CoI3 (C2/m)
functional: SCAN0
calculated bandgap energy: 2.55 eV

cubic Sn₃PbTe₄ (Pm3̄m)
functional: r²SCAN
calculated bandgap energy: 0.16 eV

orthorhombic VNiAs (Pnma), +2% [100] uniaxial strain
functional: HSE06
calculated bandgap energy: 0.00 eV

orthorhombic In₂CuSb (Amm2)
functional: HSE12s
calculated bandgap energy: 0.00 eV

hexagonal PdNi₅ (P6̄2m), at the lattice parameters of MnNi₅
functional: r²SCAN
calculated bandgap energy: 0.00 eV

Mn2SbN (P-6m2)
functional: GGA-PBEsol
remark: not the ground state
calculated bandgap energy: 0.00 eV

monoclinic Ta₂TiO₆ (C2/m), C2/m site ordering, fraction of unlike pairs = 67%
functional: r2SCAN-L
calculated bandgap energy: 0.00 eV

hexagonal CHF₃ (P6₃), under 8 GPa pressure
functional: B3PW91
calculated bandgap energy: 12.92 eV

monoclinic NbW₂Mo₄ (C2/m), under 16 GPa pressure
functional: r2SCAN+rVV10
calculated bandgap energy: 0.00 eV

triclinic Pb₅SiO₈ (P1̄)
functional: r2SCAN+rVV10
calculated bandgap energy: 2.56 eV

hexagonal HfCuIn (P6̄2m), +1.5% (0001) biaxial strain
functional: r2SCAN-L
calculated bandgap energy: 0.00 eV

NbIrCoCu (F-43m)
functional: HSE06
calculated bandgap energy: 0.00 eV